Simulation summary

crystal  case  functional  remark  work-function modification Δϕ due to the coating [eV]
bare (110)-oriented RuAl surface  ordered monolayer of the alcohol C12H26O (R-OH → RO* + ½ H2, R = dodecyl), 3.99 × 10¹⁴ molecules/cm², 1 per cell  rev-vdW-DF2  this kind of calculation missed its lab check; r2SCAN+rVV10's magnetism here may be an artefact; such changes were mostly too negative  -1.91
pristine Ni(111)  ordered monolayer of C6H6O (R-OH → RO* + ½ H2, R = phenyl), 3.21 × 10¹⁴ molecules/cm², 1 per cell  r2SCAN+rVV10 on rev-vdW-DF2 geometries  this kind of calculation missed its lab check; such changes were mostly too negative  -1.42